Q: What does r²SCAN give for Al_Sc[0] in cubic Laves phase ScAl2 (24-atom cell, Sc-rich)?
A: The defect formation energy is 2.74 eV.

Q: What does GGA-PBEsol give for a neutral Te vacancy in Cd3Se2Te (Cmc21) (36-atom cell, from the pure elements)?
A: The defect formation energy is 2.59 eV.

Q: What does rev-vdW-DF2 give for Hf_W[0] in trigonal HfWN (P31m) (27-atom cell, from the pure elements) (remark: doubtful: it includes the strain energy of another functional's geometry)?
A: The defect formation energy is -1.47 eV.

Q: What does SevenNet-l3i5+D3(BJ) (machine-learned potential) give for S_Se[0] (site 4 of 5) in trigonal TiSn2SSe5 (P3m1) (36-atom cell, from the pure elements)?
A: The defect formation energy is -0.35 eV.